{"formula": "low-density amorphous InGaZnO4 (5.53 g/cm³)", "case": "In atom (bonded to 5 O and 1 H; to 6 O without the defect; 2.19 Å from the defect) at an O vacancy holding two H (charge 0; as two H on metals; the missing O was bonded to 1 In and 2 Ga; nearest metals Ga at 1.6 Å, In at 2.2 Å, Ga at 2.5 Å, Zn at 2.9 Å and Ga at 3.6 Å)", "xc": "HSE06 on r²SCAN geometries", "remark": "such values missed their lab check, which had only other elements; a learned potential made the glass", "quadrupole coupling C_Q of ¹¹⁵In [MHz]": 305}